Task: estimate the HSE06 result for Ga_Hf near the a-HfO2/a-InGa3Zn2O8 interface (1.9 Å into the amorphous HfO2 from interface 1, at a site bonded to 6 O) (remark: one site in one model; a metastable level; this method missed its lab check; includes rebonding).
Answer: energy of the vertical 0 → -1 charge transition level measured from the valence band edge of amorphous InGa3Zn2O8 3.40 eV, Franck-Condon relaxation energy in charge state -1 after the vertical transition from 0 1.88 eV and configuration coordinate displacement ΔQ for the 0/-1 transition 15.7 amu^½ Å